BiSr8Sb3Se2 (space group C2); G0W0 with spin-orbit coupling; calculated VBM–CBM gap 1.84 eV
(211) spinel zinc cobaltite surface, nonmagnetic calculation; r2SCAN (remark: may be polar); E_surf 2.33 J/m^2
beta-iron(II) sulphate; r2SCAN+U; largest atomic magnetic moment 3.44 μB; J_s 0.00 T; energy gain of the FM state over the most stable alternative spin configuration -4 meV per magnetic atom; vs experiment: FeSO4 (CrVO4 type, Cmcm): ordered moment 4.1 μB (for Fe)
CrGaF6 (space group R32); HSE06; phonon mean free path at 50% cumulative lattice thermal conductivity at 300 K (BTE, HSE06) 24.0 nm; fractional four-phonon scattering rate Γ_4/Γ_tot of heat-carrying phonons at 300 K from the HSE06 Boltzmann transport equation (BTE) 7.7 %
tetragonal YOF (space group P4/nmm), (101) surface; r2SCAN; E_surf 0.82 J/m^2
(001) MgK2P surface (space group P4/nmm); r2SCAN; E_surf 0.06 J/m^2
CaMnSiS4 (space group I222); r2SCAN; average volume per atom 22.3 Å³ per atom
(120) Nb3C surface (space group Pmmn); r2SCAN; workfunction 4.11 eV